Simulation summary

Compound & System & Theory & Remark & E$_{mix}$ (reference: InSbSe$_3$ and InSbTe$_3$ sheets of the same type) [meV/atom] \\
\hline
InSbTe$_2$Se & nanosheet & HSE06 & doubtful: it includes the strain energy of another functional's geometry & 7.106 \\